DFT results

Ti2IrPtNi2Al2 (P-4m2) by hybrid DFT (HSE06) => mean atomic volume 13.6 Å³/atom
SeTe (No. 12), (001)-plane biaxial strain: +1% by r²SCAN+D3(BJ) => mean atomic volume 30.5 Å³/atom
YBiO2Se (Cmcm), +2.4% biaxial strain in the (100) plane by hybrid DFT (HSE06) => mean atomic volume 18.5 Å³/atom
TaFeGa5 (P4/mmm) by SOGGA => mean atomic volume 14.9 Å³/atom
PbTl2MoWO8 (R3m) by PET-OMAD-S (machine-learned potential) => mean atomic volume 17.4 Å³/atom
Ga6PAs5 (No. 8), (010)-plane biaxial strain: -3% by DFT (r2SCAN) => mean atomic volume 21.4 Å³/atom
C2H12Ga2N2 (No. 14) by HSE06+D3(BJ) => mean atomic volume 9.4 Å³/atom
NbPt2SSe5 (No. 156) by GFN1-xTB (tight binding) => mean atomic volume 17.8 Å³/atom